DFT results

crystal; space group; functional; result
BaPdV2O8; P-3; r2SCAN; "Ba 5p electron count per atom (filled states) 5.9; barycentre of the filled part of the Ba 5p band referenced to the valence band edge E_v -10.31 eV; Pd 4d electron count per atom (filled states) 7.7; barycentre of the filled part of the Pd 4d band referenced to the valence band edge E_v -3.62 eV; V 3d electron count per atom (filled states) 3.0; barycentre of the filled part of the V 3d band referenced to the valence band edge E_v -3.02 eV"
MgNi2O4; Cmcm; r²SCAN+U; "Ni 3d electron count per atom (filled states) 8.1; barycentre of the filled part of the Ni 3d band referenced to the Fermi energy -3.75 eV; O 2p electron count per atom (filled states) 5.1; barycentre of the filled part of the O 2p band referenced to the Fermi energy -3.57 eV"
Hf3Re2Tl; P4/mmm; r2SCAN; "Tl 6p electron count per atom (filled states) 2.4; barycentre of the filled part of the Tl 6p band referenced to the Fermi energy -3.01 eV"
Ba2ZnAl7; P-4m2; r2SCAN; "Ba 5p electron count per atom (filled states) 5.9; barycentre of the filled part of the Ba 5p band referenced to the Fermi energy -13.43 eV; Zn 3d electron count per atom (filled states) 10; barycentre of the filled part of the Zn 3d band referenced to the Fermi energy -7.32 eV; Al 3p electron count per atom (filled states) 2.5; barycentre of the filled part of the Al 3p band referenced to the Fermi energy -2.71 eV"
TiNbMoPd; P4mm; r2SCAN; "Ti 3d electron count per atom (filled states) 2.8; barycentre of the filled part of the Ti 3d band referenced to the Fermi energy -1.98 eV; Nb 4d electron count per atom (filled states) 4.1; barycentre of the filled part of the Nb 4d band referenced to the Fermi energy -2.53 eV; Mo 4d electron count per atom (filled states) 5.4; barycentre of the filled part of the Mo 4d band referenced to the Fermi energy -2.17 eV"
Ta5GeSi2; I4/mcm; r2SCAN; "Si 3p electron count per atom (filled states) 2.9; barycentre of the filled part of the Si 3p band referenced to the Fermi energy -4.67 eV"
Sr3Cr2O8; P-1; r²SCAN+U; "Cr 3d electron count per atom (filled states) 3.9; barycentre of the filled part of the Cr 3d band referenced to the valence band edge E_v -5.12 eV; O 2p electron count per atom (filled states) 5.0; barycentre of the filled part of the O 2p band referenced to the valence band edge E_v -4.12 eV"
Ta3B2As; P63/mmc; r2SCAN; "Ta 5d electron count per atom (filled states) 3.9; barycentre of the filled part of the Ta 5d band referenced to the Fermi energy -3.39 eV; B 2p electron count per atom (filled states) 2.6; barycentre of the filled part of the B 2p band referenced to the Fermi energy -3.29 eV; As 4s electron count per atom (filled states) 1.5; barycentre of the filled part of the As 4s band referenced to the Fermi energy -11.94 eV"
AuCH5SBr3; P1; r²SCAN+rVV10; "Au 5d electron count per atom (filled states) 9.4; barycentre of the filled part of the Au 5d band referenced to the Fermi energy -3.73 eV; C 2p electron count per atom (filled states) 3.3; barycentre of the filled part of the C 2p band referenced to the Fermi energy -6.09 eV; H 1s electron count per atom (filled states) 0.6; barycentre of the filled part of the H 1s band referenced to the Fermi energy -6.34 eV"
MgZnNI; Pnma; r2SCAN; "Zn 3d electron count per atom (filled states) 9.9; barycentre of the filled part of the Zn 3d band referenced to the valence band edge E_v -5.47 eV; N 2p electron count per atom (filled states) 4.9; barycentre of the filled part of the N 2p band referenced to the valence band edge E_v -1.44 eV; I 5p electron count per atom (filled states) 5.7; barycentre of the filled part of the I 5p band referenced to the valence band edge E_v -1.77 eV"
Pd5TlTe; P4/mmm; r2SCAN; "Pd 4d electron count per atom (filled states) 9.3; barycentre of the filled part of the Pd 4d band referenced to the Fermi energy -3.01 eV; Tl 6s electron count per atom (filled states) 1.3; barycentre of the filled part of the Tl 6s band referenced to the Fermi energy -7.37 eV; Tl 6p electron count per atom (filled states) 1.9; barycentre of the filled part of the Tl 6p band referenced to the Fermi energy -3.80 eV"
Ca2Au4ZnSn3; P-4m2; r2SCAN; "Au 5d electron count per atom (filled states) 9.7; barycentre of the filled part of the Au 5d band referenced to the Fermi energy -5.06 eV; Zn 3d electron count per atom (filled states) 10; barycentre of the filled part of the Zn 3d band referenced to the Fermi energy -7.50 eV; Sn 5s electron count per atom (filled states) 1.6; barycentre of the filled part of the Sn 5s band referenced to the Fermi energy -7.70 eV"
Rb2Co2PdS4; C2/m; r2SCAN; "Rb 4p electron count per atom (filled states) 6.0; barycentre of the filled part of the Rb 4p band referenced to the valence band edge E_v -11.71 eV; Co 3d electron count per atom (filled states) 7.7; barycentre of the filled part of the Co 3d band referenced to the valence band edge E_v -1.79 eV; Pd 4d electron count per atom (filled states) 9.0; barycentre of the filled part of the Pd 4d band referenced to the valence band edge E_v -3.18 eV"
MgSn(AsO4)2; C2/m; r2SCAN; "As 4p electron count per atom (filled states) 1.2; barycentre of the filled part of the As 4p band referenced to the valence band edge E_v -5.12 eV; O 2p electron count per atom (filled states) 5.0; barycentre of the filled part of the O 2p band referenced to the valence band edge E_v -2.93 eV"
Y2CmN3; P-3m1; r2SCAN; "N 2p electron count per atom (filled states) 4.1; barycentre of the filled part of the N 2p band referenced to the Fermi energy -2.44 eV"
YScZn6; P4/mmm; r2SCAN; "Y 4d electron count per atom (filled states) 3.4; barycentre of the filled part of the Y 4d band referenced to the Fermi energy -2.53 eV; Sc 3d electron count per atom (filled states) 2.6; barycentre of the filled part of the Sc 3d band referenced to the Fermi energy -2.21 eV; Zn 3d electron count per atom (filled states) 10; barycentre of the filled part of the Zn 3d band referenced to the Fermi energy -7.79 eV"